Calculated properties

HfTi4NbN6 (P4mm, tetragonal), neutral antisite Nb on the Ti sublattice (site 1 of 4), relative to the pure elements, supercell of 48 atoms | DFT (PBEsol) | defect formation energy: 1.32 eV
ScPd9Ag2 (P4/mmm, tetragonal), neutral antisite Ag on the Pd sublattice (site 1 of 4), relative to the pure elements, supercell of 24 atoms | HSE06 hybrid DFT (remark: doubtful: it includes the strain energy of another functional's geometry) | defect formation energy: 0.60 eV